DFT results

a (10-12)-oriented hexagonal Au2Ba surface [P6/mmm, #191] was studied in DFT-r2SCAN, where its surface energy σ equals 0.65 J m⁻². Within DFT-r2SCAN, a (100)-oriented cubic WNaO3 surface [Pm-3m, #221] is found to have a surface energy σ of 1.21 J m⁻².